Relaxed structures from a DFT study of Ta on Si's site at the 30° Shockley partial in Si (Fd-3m)

They can include metastable forms and reference structures, such as a clean host or a free molecule. Learned potentials proposed many of the starting structures, and made any amorphous part.

The defect in the perfect supercell (Si575Ta, charge +1), relaxed in r2SCAN:
576
Lattice="20.0042 -18.8602 0 20.0042 18.8602 0 0 0 15.3993" pbc="T T T"
Si 20.009 -16.499 0.001
Si 22.231 -15.717 0.001
Si 15.56 -13.356 -0.001
Si 22.227 -13.359 0
Si 17.783 -12.572 -0.001
Si 24.45 -12.577 -0.001
Si 11.114 -10.215 0
Si 17.781 -10.215 -0.001
Si 13.336 -9.43 0
Si 13.336 -7.072 0
Si 8.891 -6.288 0.002
Si 15.559 -6.286 -0.001
Si 8.892 -3.931 0.002
Si 15.56 -3.929 0
Si 35.584 -3.917 0.015
Si 4.449 -3.146 0.003
Si 11.115 -3.146 0.001
Si 17.782 -3.142 -0.001
Si 4.447 -0.789 0.002
Si 11.115 -0.789 0.001
Si 17.782 -0.785 0.001
Si 37.798 -0.777 0.003
Si 0.011 0.004 0.003
Si 6.67 -0.006 0.002
Si 13.338 -0.004 0.002
Si 20.005 0.001 -0.001
Si 6.667 2.35 0.001
Si 13.338 2.353 0.004
Si 20.004 2.358 0.004
Si 8.891 3.131 0.002
Si 15.561 3.139 0.006
Si 22.227 3.144 0.001
Si 35.568 3.147 -0.001
Si 8.886 5.486 0.002
Si 15.562 5.495 0.012
Si 22.227 5.501 0.005
Si 28.896 5.502 -0.001
Si 11.112 6.264 0.007
Si 17.784 6.284 0.011
Si 24.45 6.286 0.002
Si 31.118 6.288 -0.001
Si 11.109 8.62 0.014
Si 17.787 8.641 0.014
Si 24.45 8.644 0.005
Si 13.357 9.321 0.042
Si 20.008 9.429 0.011
Si 26.672 9.429 0.002
Si 20.011 11.786 0.013
Si 26.673 11.786 0.004
Si 15.67 12.589 0.043
Si 22.232 12.572 0.008
Si 22.232 14.929 0.005
Si 17.803 15.726 0.008
Si 13.533 11.65 0.063
Si 18.897 -15.715 1.925
Si 18.894 -13.358 1.924
Si 25.56 -13.363 1.925
Si 14.448 -12.572 1.924
Si 21.116 -12.573 1.924
Si 14.448 -10.215 1.924
Si 21.115 -10.216 1.922
Si 27.782 -10.225 1.924
Si 10.001 -9.43 1.926
Si 16.671 -9.429 1.923
Si 23.338 -9.432 1.921
Si 10.001 -7.073 1.927
Si 16.671 -7.072 1.923
Si 23.355 -7.076 1.906
Si 30.025 -7.09 1.903
Si 12.224 -6.288 1.925
Si 18.893 -6.285 1.922
Si 25.589 -6.292 1.897
Si 32.251 -6.302 1.898
Si 5.559 -3.932 1.929
Si 12.226 -3.931 1.926
Si 18.893 -3.927 1.923
Si 25.57 -3.934 1.907
Si 32.252 -3.94 1.904
Si 27.794 -3.151 1.908
Si 7.781 -3.147 1.927
Si 14.448 -3.144 1.925
Si 21.116 -3.142 1.92
Si 34.468 -3.138 1.93
Si 1.119 -0.784 1.929
Si 7.781 -0.79 1.927
Si 14.449 -0.787 1.927
Si 21.116 -0.784 1.923
Si 27.793 -0.792 1.907
Si 34.461 -0.781 1.924
Si 3.34 0 1.927
Si 10.004 -0.006 1.927
Si 16.671 0 1.927
Si 23.339 0.001 1.92
Si 30.022 -0.025 1.896
Si 36.684 0.004 1.926
Si 10.003 2.35 1.928
Si 30.016 2.343 1.906
Si 3.337 2.357 1.926
Si 16.671 2.357 1.933
Si 23.338 2.359 1.925
Si 36.678 2.361 1.925
Si 5.559 3.14 1.926
Si 12.226 3.133 1.931
Si 18.893 3.143 1.93
Si 25.561 3.143 1.922
Si 32.232 3.145 1.922
Si 12.227 5.488 1.936
Si 18.893 5.501 1.936
Si 25.561 5.501 1.927
Si 32.23 5.503 1.923
Si 7.78 6.278 1.926
Si 21.116 6.287 1.932
Si 27.783 6.287 1.924
Si 21.116 8.644 1.937
Si 27.783 8.644 1.927
Si 10.003 9.414 1.929
Si 16.681 9.422 1.944
Si 23.339 9.429 1.932
Si 23.339 11.786 1.935
Si 25.562 12.572 1.93
Si 18.906 14.933 1.936
Si 21.127 15.719 1.932
Si 14.457 6.252 1.951
Si 14.47 8.599 1.978
Si 16.722 11.781 1.978
Si 18.93 12.576 1.953
Si 15.56 -13.358 3.849
Si 22.227 -13.36 3.849
Si 17.783 -12.572 3.849
Si 24.45 -12.576 3.849
Si 11.113 -10.216 3.849
Si 17.782 -10.215 3.848
Si 24.45 -10.219 3.845
Si 13.336 -9.43 3.849
Si 20.005 -9.43 3.846
Si 26.673 -9.435 3.846
Si 13.336 -7.073 3.849
Si 20.012 -7.073 3.84
Si 26.683 -7.078 3.831
Si 15.558 -6.286 3.847
Si 22.239 -6.287 3.834
Si 28.905 -6.288 3.829
Si 15.56 -3.929 3.849
Si 22.232 -3.93 3.84
Si 28.901 -3.933 3.835
Si 31.122 -3.151 3.83
Si 17.781 -3.14 3.849
Si 24.456 -3.146 3.835
Si 24.455 -0.788 3.839
Si 31.128 -0.793 3.832
Si 20.004 0.003 3.849
Si 26.678 -0.005 3.836
Si 33.346 0.002 3.847
Si 26.676 2.354 3.842
Si 33.344 2.359 3.846
Si 28.901 3.132 3.835
Si 35.566 3.145 3.849
Si 28.898 5.494 3.842
Si 31.118 6.287 3.847
Si 20.007 -16.502 3.85
Si 22.23 -15.717 3.85
Si 8.889 -6.288 3.853
Si 8.892 -3.932 3.852
Si 35.572 -3.928 3.859
Si 4.45 -3.144 3.855
Si 11.115 -3.146 3.851
Si 4.449 -0.787 3.853
Si 11.115 -0.79 3.852
Si 17.781 -0.782 3.853
Si 37.792 -0.784 3.852
Si 0.006 0.001 3.852
Si 6.671 -0.003 3.852
Si 13.338 -0.004 3.853
Si 6.67 2.354 3.851
Si 13.338 2.353 3.857
Si 20.003 2.36 3.855
Si 8.892 3.138 3.852
Si 15.562 3.134 3.865
Si 22.226 3.145 3.851
Si 8.891 5.495 3.852
Si 15.565 5.489 3.88
Si 22.225 5.503 3.857
Si 11.114 6.279 3.856
Si 17.784 6.284 3.865
Si 24.448 6.287 3.852
Si 11.115 8.636 3.859
Si 17.785 8.642 3.874
Si 24.448 8.644 3.857
Si 13.338 9.418 3.874
Si 20.008 9.429 3.866
Si 26.67 9.43 3.852
Si 13.355 11.775 3.865
Si 20.019 11.786 3.881
Si 26.669 11.787 3.857
Si 15.571 12.576 3.874
Si 22.237 12.573 3.867
Si 22.233 14.93 3.858
Si 17.79 15.72 3.857
Si 18.895 -15.716 5.774
Si 18.893 -13.359 5.773
Si 25.561 -13.363 5.774
Si 14.448 -12.572 5.773
Si 21.116 -12.574 5.773
Si 14.448 -10.215 5.773
Si 21.115 -10.217 5.771
Si 27.783 -10.221 5.772
Si 10.002 -9.43 5.774
Si 16.67 -9.429 5.772
Si 23.338 -9.432 5.769
Si 10.003 -7.073 5.776
Si 16.671 -7.072 5.769
Si 23.341 -7.075 5.762
Si 30.013 -7.078 5.758
Si 12.226 -6.288 5.775
Si 18.894 -6.286 5.764
Si 25.565 -6.288 5.755
Si 32.232 -6.288 5.804
Si 5.56 -3.931 5.779
Si 12.227 -3.931 5.775
Si 18.894 -3.929 5.77
Si 25.563 -3.931 5.762
Si 32.236 -3.933 5.758
Si 7.782 -3.146 5.777
Si 14.45 -3.144 5.775
Si 21.117 -3.143 5.766
Si 27.785 -3.144 5.759
Si 34.456 -3.141 5.779
Si 1.115 -0.786 5.777
Si 7.782 -0.789 5.777
Si 14.45 -0.787 5.778
Si 21.117 -0.785 5.77
Si 27.787 -0.787 5.762
Si 34.457 -0.784 5.772
Si 3.337 -0.001 5.777
Si 10.005 -0.003 5.777
Si 16.671 0.003 5.782
Si 23.34 0 5.765
Si 30.01 -0.002 5.756
Si 36.679 0.002 5.775
Si 3.336 2.356 5.775
Si 10.004 2.354 5.777
Si 16.67 2.362 5.793
Si 23.34 2.357 5.772
Si 30.01 2.356 5.763
Si 36.677 2.36 5.774
Si 5.558 3.14 5.775
Si 12.226 3.141 5.78
Si 18.892 3.147 5.783
Si 25.562 3.142 5.767
Si 32.231 3.145 5.77
Si 12.225 5.499 5.784
Si 18.89 5.505 5.792
Si 25.562 5.5 5.774
Si 32.23 5.503 5.772
Si 7.779 6.282 5.775
Si 14.444 6.293 5.796
Si 21.114 6.288 5.785
Si 27.784 6.285 5.767
Si 21.111 8.645 5.793
Si 27.784 8.643 5.773
Si 14.444 8.653 5.812
Si 10.001 9.426 5.779
Si 16.668 9.432 5.796
Si 23.336 9.429 5.785
Si 16.662 11.788 5.812
Si 23.335 11.786 5.795
Si 18.887 12.575 5.796
Si 25.56 12.572 5.785
Si 18.895 14.932 5.784
Si 21.119 15.717 5.781
Si 20.006 -16.502 7.699
Si 22.229 -15.718 7.699
Si 15.56 -13.357 7.697
Si 22.226 -13.361 7.698
Si 17.782 -12.572 7.697
Si 24.449 -12.576 7.697
Si 11.115 -10.214 7.699
Si 17.781 -10.215 7.696
Si 24.447 -10.219 7.694
Si 13.337 -9.429 7.698
Si 20.003 -9.43 7.694
Si 26.669 -9.434 7.693
Si 13.339 -7.072 7.699
Si 19.998 -7.073 7.69
Si 26.67 -7.077 7.682
Si 8.894 -6.288 7.702
Si 15.562 -6.287 7.697
Si 22.218 -6.286 7.681
Si 28.892 -6.286 7.675
Si 8.894 -3.931 7.702
Si 15.561 -3.93 7.699
Si 22.224 -3.929 7.691
Si 28.896 -3.93 7.684
Si 35.564 -3.927 7.708
Si 4.448 -3.146 7.703
Si 11.116 -3.145 7.701
Si 17.784 -3.144 7.697
Si 24.446 -3.141 7.684
Si 31.117 -3.141 7.675
Si 4.448 -0.788 7.701
Si 11.116 -0.788 7.701
Si 17.785 -0.787 7.702
Si 24.449 -0.784 7.69
Si 31.122 -0.782 7.682
Si 37.79 -0.784 7.701
Si 0.004 0.001 7.701
Si 6.671 -0.003 7.701
Si 13.339 -0.001 7.702
Si 20.006 0 7.698
Si 26.67 0.003 7.684
Si 33.343 0.005 7.693
Si 6.669 2.354 7.7
Si 13.338 2.357 7.704
Si 20.006 2.358 7.704
Si 26.673 2.36 7.692
Si 33.343 2.362 7.695
Si 8.892 3.139 7.701
Si 22.229 3.143 7.699
Si 35.566 3.146 7.697
Si 15.554 3.16 7.716
Si 28.892 3.153 7.683
Si 8.891 5.497 7.7
Si 15.547 5.525 7.732
Si 22.229 5.5 7.706
Si 28.895 5.507 7.692
Si 11.112 6.286 7.706
Si 17.774 6.296 7.718
Si 24.451 6.285 7.701
Si 31.119 6.289 7.696
Si 11.112 8.644 7.708
Si 24.451 8.642 7.706
Si 17.767 8.655 7.729
Si 13.328 9.444 7.739
Si 19.993 9.434 7.718
Si 26.674 9.427 7.701
Si 19.977 11.79 7.733
Si 26.676 11.785 7.705
Si 15.543 12.576 7.74
Si 22.21 12.572 7.717
Si 22.229 14.929 7.705
Si 17.783 15.719 7.707
Si 13.319 11.8 7.779
Si 18.895 -15.715 9.623
Si 18.892 -13.358 9.622
Si 25.559 -13.364 9.622
Si 14.449 -12.569 9.622
Si 21.114 -12.575 9.621
Si 14.449 -10.213 9.623
Si 21.111 -10.218 9.62
Si 27.778 -10.223 9.618
Si 10.003 -9.431 9.625
Si 16.672 -9.428 9.622
Si 23.332 -9.433 9.616
Si 29.997 -9.433 9.628
Si 10.005 -7.074 9.626
Si 16.672 -7.072 9.622
Si 23.317 -7.076 9.606
Si 30.004 -7.075 9.599
Si 12.228 -6.288 9.624
Si 18.895 -6.286 9.62
Si 25.531 -6.285 9.587
Si 5.56 -3.932 9.627
Si 12.228 -3.931 9.625
Si 18.894 -3.929 9.622
Si 25.552 -3.928 9.609
Si 32.231 -3.926 9.599
Si 7.782 -3.146 9.626
Si 14.45 -3.145 9.624
Si 21.116 -3.143 9.618
Si 27.773 -3.136 9.6
Si 34.452 -3.134 9.629
Si 1.115 -0.787 9.625
Si 7.782 -0.789 9.625
Si 14.45 -0.787 9.626
Si 21.117 -0.786 9.622
Si 27.781 -0.778 9.61
Si 34.457 -0.778 9.618
Si 3.338 -0.002 9.625
Si 10.005 -0.004 9.625
Si 16.672 0 9.625
Si 23.339 0.001 9.617
Si 29.996 0.029 9.587
Si 36.68 0.005 9.623
Si 3.335 2.355 9.624
Si 10.004 2.353 9.625
Si 16.671 2.358 9.63
Si 23.34 2.358 9.623
Si 30.003 2.379 9.607
Si 36.677 2.362 9.622
Si 5.557 3.139 9.624
Si 12.226 3.14 9.628
Si 18.893 3.145 9.629
Si 25.562 3.144 9.62
Si 32.231 3.151 9.617
Si 12.226 5.497 9.629
Si 18.892 5.503 9.635
Si 25.562 5.501 9.625
Si 32.231 5.507 9.621
Si 7.777 6.28 9.623
Si 21.116 6.287 9.631
Si 27.785 6.286 9.622
Si 21.114 8.644 9.635
Si 27.785 8.643 9.626
Si 23.337 9.429 9.63
Si 23.338 11.786 9.631
Si 25.562 12.571 9.628
Si 18.897 14.931 9.63
Si 21.12 15.716 9.629
Si 14.431 6.326 9.662
Si 14.411 8.702 9.698
Si 16.647 9.446 9.658
Si 16.604 11.803 9.699
Si 18.85 12.576 9.663
Si 32.216 -6.277 9.755
Si 20.007 -16.501 11.548
Si 22.229 -15.719 11.548
Si 15.561 -13.353 11.547
Si 22.224 -13.362 11.547
Si 17.784 -12.57 11.548
Si 24.445 -12.58 11.546
Si 11.114 -10.215 11.549
Si 17.782 -10.213 11.547
Si 24.439 -10.223 11.543
Si 13.337 -9.43 11.549
Si 20.004 -9.429 11.546
Si 26.661 -9.441 11.538
Si 13.338 -7.073 11.549
Si 20.004 -7.072 11.546
Si 26.613 -7.082 11.511
Si 15.56 -6.287 11.548
Si 22.227 -6.286 11.541
Si 28.811 -6.271 11.456
Si 15.56 -3.93 11.549
Si 22.225 -3.929 11.543
Si 28.878 -3.917 11.53
Si 35.58 -3.925 11.545
Si 11.116 -3.146 11.55
Si 17.783 -3.143 11.547
Si 24.447 -3.142 11.537
Si 31.075 -3.068 11.454
Si 17.783 -0.785 11.55
Si 24.449 -0.785 11.543
Si 37.794 -0.78 11.547
Si 31.108 -0.726 11.511
Si 0.008 0.002 11.549
Si 6.67 -0.005 11.55
Si 20.005 0.001 11.548
Si 26.671 0.003 11.538
Si 33.348 0.016 11.538
Si 6.667 2.351 11.549
Si 26.673 2.36 11.545
Si 33.344 2.371 11.544
Si 8.891 3.134 11.549
Si 22.228 3.144 11.549
Si 28.896 3.144 11.543
Si 35.569 3.152 11.546
Si 8.887 5.49 11.547
Si 28.896 5.502 11.548
Si 31.119 6.288 11.548
Si 11.115 8.628 11.544
Si 8.892 -6.288 11.551
Si 8.893 -3.931 11.551
Si 4.449 -3.146 11.552
Si 4.448 -0.789 11.55
Si 11.116 -0.789 11.55
Si 13.338 -0.003 11.551
Si 13.338 2.354 11.552
Si 20.005 2.358 11.552
Si 15.559 3.142 11.554
Si 15.559 5.5 11.559
Si 22.228 5.501 11.554
Si 11.112 6.271 11.552
Si 17.78 6.289 11.56
Si 24.45 6.286 11.551
Si 17.778 8.647 11.565
Si 24.45 8.643 11.554
Si 20.002 9.43 11.561
Si 26.673 9.429 11.551
Si 13.288 9.535 11.639
Si 20.006 11.787 11.559
Si 26.674 11.786 11.552
Si 15.444 12.584 11.64
Si 22.229 12.573 11.556
Si 22.231 14.929 11.553
Si 17.796 15.723 11.552
Si 13.128 11.935 11.904
Si 29.874 -7.223 13.303
Si 32.328 -3.755 13.3
Si 18.906 -15.704 13.474
Si 18.898 -13.35 13.473
Si 25.544 -13.381 13.472
Si 14.449 -12.571 13.473
Si 21.12 -12.57 13.473
Si 27.738 -10.269 13.468
Si 14.448 -10.214 13.474
Si 21.115 -10.214 13.472
Si 10.003 -9.431 13.475
Si 16.671 -9.429 13.473
Si 23.337 -9.431 13.47
Si 10.003 -7.073 13.476
Si 16.671 -7.072 13.473
Si 23.335 -7.075 13.47
Si 12.226 -6.288 13.475
Si 18.893 -6.286 13.471
Si 25.557 -6.285 13.456
Si 5.559 -3.932 13.477
Si 12.226 -3.931 13.475
Si 18.893 -3.928 13.472
Si 25.556 -3.928 13.463
Si 7.782 -3.146 13.476
Si 14.449 -3.145 13.474
Si 21.116 -3.142 13.47
Si 27.777 -3.138 13.456
Si 34.551 -3.068 13.472
Si 1.114 -0.788 13.475
Si 7.781 -0.789 13.475
Si 14.449 -0.788 13.475
Si 21.116 -0.785 13.472
Si 27.783 -0.781 13.463
Si 34.488 -0.726 13.468
Si 3.336 -0.006 13.475
Si 10.004 -0.005 13.475
Si 16.671 -0.001 13.475
Si 23.338 0.001 13.469
Si 30.005 0.005 13.457
Si 36.709 0.031 13.473
Si 3.33 2.349 13.474
Si 10.003 2.352 13.475
Si 16.672 2.357 13.479
Si 23.339 2.358 13.474
Si 30.009 2.363 13.471
Si 36.689 2.381 13.473
Si 5.551 3.127 13.474
Si 12.226 3.136 13.477
Si 18.894 3.143 13.478
Si 25.561 3.144 13.471
Si 32.232 3.148 13.471
Si 12.226 5.493 13.478
Si 18.894 5.5 13.482
Si 25.561 5.501 13.475
Si 32.23 5.505 13.473
Si 7.762 6.244 13.472
Si 14.449 6.275 13.484
Si 21.116 6.286 13.48
Si 27.784 6.287 13.473
Si 14.451 8.632 13.481
Si 21.116 8.644 13.483
Si 27.784 8.644 13.476
Si 9.964 9.312 13.471
Si 16.671 9.429 13.494
Si 23.339 9.429 13.48
Si 16.683 11.788 13.482
Si 23.34 11.786 13.48
Si 18.904 12.575 13.485
Si 25.563 12.571 13.478
Si 18.9 14.931 13.479
Si 21.122 15.716 13.478
Ta 31.841 -6.011 14.135
Si 28.951 -6.296 15.349
Si 31.147 -3.196 15.349
Si 24.444 -10.218 15.396
Si 20.004 -9.429 15.397
Si 26.672 -9.446 15.395
Si 20.003 -7.072 15.396
Si 26.699 -7.089 15.357
Si 22.226 -6.286 15.393
Si 22.227 -3.929 15.394
Si 28.904 -3.935 15.366
Si 24.449 -3.142 15.39
Si 24.45 -0.785 15.393
Si 31.143 -0.807 15.357
Si 26.672 0.001 15.39
Si 33.356 0.006 15.395
Si 26.673 2.358 15.395
Si 33.342 2.364 15.397
Si 28.895 3.145 15.394
